Crystal, Symmetry, Case, Theory, Remark, ¹⁴N A-tensor eigenvalue of smallest magnitude [MHz], Nitrogen-14 hyperfine interaction tensor eigenvalue with the middle absolute value [MHz], A(¹⁴N) principal value (largest in magnitude) [MHz], Core-polarization correction to the ¹⁴N Fermi-contact hyperfine coupling [MHz]
AlN (aluminum nitride), -, "silicon substitutional on aluminum adjacent to the aluminum vacancy, charge -1, spin 1/2, about C1 symmetry, nucleus: N with 4 Al at 1.88 to 1.90 Å, 2.9 Å from the atom with the most spin", HSE06, -, 2.11, 2.12, 7.72, -1.67
alpha-quartz SiO2, P3221, "N on O's site next to interstitial Na, charge +1, spin 1/2, about C1 symmetry, nucleus: N with 2 Si at 1.72 to 1.73 Å and 1 Na at 2.43 Å, part of the defect and with the most spin", HSE06, -, -15.1, -15.7, 105, -39.2
wurtzite GaN, P63mc, "Li on Ga's site next to interstitial F, charge -2, spin 1/2, about Cs symmetry, nucleus: N with 3 Ga at 1.88 to 1.93 Å, with the most spin", HSE06, -, -3.86, -4.05, 113, -39.7
cubic boron nitride, -, "sulfur substitutional on nitrogen adjacent to a hydrogen interstitial defect, charge +1, spin 1/2, about Cs symmetry, nucleus: N with 1 H at 1.03 Å and 3 B at 1.53 to 1.54 Å, 2.37 Å from the atom with the most spin", HSE06, this charge is never the stable one, 41.6, 41.6, 74.1, -10.3